Calculated properties

At the PBEsol level, NiGaSe2 [P-4m2, No. 115] shows an elastic constant C13 of 65.86 GPa, an elastic constant C33 of 111.0 GPa, an elastic constant C44 of 35.50 GPa, a Poisson's ratio (Hill average) of 0.357, a longitudinal speed of sound in a polycrystal of 4.311 km/s and a transverse speed of sound in a polycrystal of 2.034 km/s.